1. zirconium aluminum nitride ZrAlN₂ (I4₁/amd): PBEsol electronic density of states near the Fermi level (within about 0.2 eV) 0.231 states/eV per atom, isotropic shear modulus μ (Hill approximation) 162.4 GPa, VRH Young's modulus 401.3 GPa, C11 462.3 GPa, C12 135.6 GPa, C13 135.1 GPa
2. Pd (Fm-3m), -0.75% biaxial strain in the (111) plane: HSE06 electronic density of states near the Fermi level (within about 0.2 eV) 1.478 states/eV per atom, mean Fermi velocity ⟨vF⟩ 3.800 10⁵ m/s
3. Ru₂PdAl₃ intermetallic (Cmmm): PBEsol electronic density of states near the Fermi level (within about 0.2 eV) 0.229 states/eV per atom, isotropic shear modulus μ (Hill approximation) 118.5 GPa, VRH Young's modulus 298.2 GPa, directionally averaged bare plasma frequency 4.837 eV, product of resistivity and electron mean free path, averaged over directions 16.27 10⁻¹⁶ Ω m², ν_VRH 0.258
4. barium strontium copper oxide BaSrCu₃O₅ (Amm2): r2SCAN+rVV10 electronic density of states near the Fermi level (within about 0.2 eV) 0.319 states/eV per atom
5. InBNAs (R3m): r2SCAN electronic density of states near the Fermi level (within about 0.2 eV) 0.160 states/eV per atom
6. RhGa₂ intermetallic (I4/mcm): r2SCAN (remark: doubtful) electronic density of states near the Fermi level (within about 0.2 eV) 0.426 states/eV per atom, isotropic shear modulus μ (Hill approximation) 56.04 GPa, VRH Young's modulus 147.6 GPa, ν_VRH 0.317
7. HfZrS₃Te (P3m1), +1.5% biaxial strain in the (0001) plane, other dimensions held: r2SCAN+D3(BJ) electronic density of states near the Fermi level (within about 0.2 eV) 0.170 states/eV per atom, strain-induced change in total energy 4.932 meV atom⁻¹, mean in-plane stress σ∥ (positive = tensile) 2.128 GPa
8. In₄NAs₃ (Amm2), -1.5% biaxial strain in the (001) plane: LDA electronic density of states near the Fermi level (within about 0.2 eV) 0.162 states/eV per atom
9. MgScCu₂ intermetallic (P6₃/mmc): AM05+SOC electronic density of states near the Fermi level (within about 0.2 eV) 0.771 states/eV per atom
10. RuNi₄ intermetallic (R-3m): r2SCAN electronic density of states near the Fermi level (within about 0.2 eV) 1.367 states/eV per atom, DOS spin polarization near EF -46.61 %, highest spin moment of any atom 0.802 Bohr magnetons
11. Ca2FeCo3Si2P2 (C2), +1.2% biaxial strain in the (001) plane: mTASK electronic density of states near the Fermi level (within about 0.2 eV) 0.409 states/eV per atom
12. CaCu5-type SrPt₅, -2.4% biaxial strain in the (10-10) plane: TASK electronic density of states near the Fermi level (within about 0.2 eV) 0.494 states/eV per atom